| formula | symmetry | theory | m_e* [mₑ] |
|---|---|---|---|
| cubic CaCu3Si4O12 | Im-3 | r²SCAN+rVV10 | 7.72 |